Simulation summary

| compound | symmetry | case | method | result |
|---|---|---|---|---|
| ZrMnGe2 | Pbam | no spin | r²SCAN | density 7.84 g/cm³; cohesive energy 4.55 eV/atom; states at Fermi level 0.936 per eV per atom |
| HoIn15Sb16 | Cm | no spin | r2SCAN+rVV10 | density 5.73 g/cm³ |